{"formula": "In2AlAs3(010)", "sg": "No. 44", "case": "6.3 Å thick", "xc": "PET-OMat-S (machine-learned potential)", "surface energy [J/m²]": 0.51}
{"formula": "Ta5Mo4Pt(110)", "sg": "No. 123", "case": "9.1 Å thick", "xc": "r2SCAN+SOC", "remark": "doubtful: it includes the strain energy of another functional's geometry", "surface energy [J/m²]": 2.69}
{"formula": "V4NiGa(010)", "sg": "No. 65", "case": "12.4 Å thick", "xc": "HSE", "remark": "doubtful: it includes the strain energy of another functional's geometry", "surface energy [J/m²]": 3.75}
{"formula": "MgScPt(001)", "sg": "No. 62", "case": "12.4 Å thick", "xc": "r2SCAN+SOC", "surface energy [J/m²]": 1.34}
{"formula": "Sr2Pt2In(100)", "sg": "No. 15", "case": "5.0 Å thick", "xc": "r²SCAN", "surface energy [J/m²]": 0.81}
{"formula": "AgMnBr3(110)", "sg": "No. 12", "case": "11.5 Å thick", "xc": "SOGGA", "remark": "doubtful: it includes the strain energy of another functional's geometry", "surface energy [J/m²]": 0.15}
{"formula": "RbZnP(11-20)", "sg": "No. 194", "case": "10.1 Å thick", "xc": "LDA", "remark": "doubtful: it includes the strain energy of another functional's geometry", "surface energy [J/m²]": 0.63}
{"formula": "Ba4AsBr5(100)", "sg": "No. 71", "case": "7.3 Å thick", "xc": "LDA", "remark": "doubtful: it includes the strain energy of another functional's geometry", "surface energy [J/m²]": 0.58}
{"formula": "Sr3Cu2In4(110)", "sg": "No. 12", "case": "4.3 Å thick", "xc": "r²SCAN", "surface energy [J/m²]": 0.70}
{"formula": "CoCu7", "sg": "P21/m", "case": "(010) surface, 5.0 Å film", "xc": "MEAM (force field)", "surface energy [J/m²]": 1.43}
{"formula": "V3Ir(110)", "sg": "No. 225", "case": "10.5 Å thick", "xc": "MACE-MPA-0 (machine-learned potential)", "surface energy [J/m²]": 2.55}
{"formula": "Ba5AgZn4(110)", "sg": "No. 123", "case": "11.3 Å thick", "xc": "HSEsol", "remark": "doubtful: it includes the strain energy of another functional's geometry", "surface energy [J/m²]": 0.47}
{"formula": "Au2In2SnBi(11-20)", "sg": "No. 160", "case": "6.9 Å thick", "xc": "PET-OMat-S (machine-learned potential)", "surface energy [J/m²]": 0.43}
{"formula": "SrNiGa3(100)", "sg": "No. 107", "case": "4.3 Å thick", "xc": "r²SCAN", "surface energy [J/m²]": 1.00}
{"formula": "Ca2Ti2SnO8(110)", "sg": "No. 12", "case": "15.8 Å thick", "xc": "HSE", "remark": "doubtful: it includes the strain energy of another functional's geometry", "surface energy [J/m²]": 0.87}
{"formula": "CaIrB", "sg": "C2/m", "case": "(100) surface, 10.5 Å film", "xc": "GGA-PBEsol", "surface energy [J/m²]": 1.96}
{"formula": "BaAg2Al(10-10)", "sg": "No. 194", "case": "11.9 Å thick", "xc": "GGA-PBEsol", "surface energy [J/m²]": 0.96}
{"formula": "SrTa2O6(11-20)", "sg": "No. 162", "case": "5.3 Å thick", "xc": "MACE-MPA-0 (machine-learned potential)", "surface energy [J/m²]": 0.73}
{"formula": "NiSeS(001)", "sg": "No. 198", "case": "5.7 Å thick", "xc": "MACE-MPA-0 (machine-learned potential)", "surface energy [J/m²]": 0.14}
{"formula": "Sc4Co2Au(0001)", "sg": "No. 166", "case": "7.1 Å thick", "xc": "MS-B86bl", "remark": "doubtful: it includes the strain energy of another functional's geometry", "surface energy [J/m²]": 1.16}
{"formula": "CrPt5", "sg": "P4/mmm", "case": "(101) surface, 10.6 Å film", "xc": "r2SCAN+rVV10", "remark": "doubtful: it includes the strain energy of another functional's geometry", "surface energy [J/m²]": 2.37}
{"formula": "Mg2Cd2S3Se", "sg": "Cm", "case": "(010) surface, 4.1 Å film", "xc": "HSE", "surface energy [J/m²]": 0.37}
{"formula": "CaBiO2I(110)", "sg": "No. 63", "case": "5.2 Å thick", "xc": "HSE", "surface energy [J/m²]": 0.54}
{"formula": "RaSrCdSb2(010)", "sg": "No. 36", "case": "9.4 Å thick", "xc": "HISS", "remark": "doubtful: it includes the strain energy of another functional's geometry", "surface energy [J/m²]": 0.53}